Computed values

| Formula | Symmetry | System | Functional | Result |
|---|---|---|---|---|
| Zr5ZnPb3 | P63/mcm | - | PBEsol | average DOS within approximately ±0.4 eV of the Fermi level 0.686 states/eV per atom |
| Hg2SiTe4 | I-42m | neutral v_Hg defect, periodic cell with 35 atoms | r²SCAN | computed widest band gap in the vicinity of the Fermi level 1.067 eV; computed energy gap between occupied and unoccupied states 0.000 eV |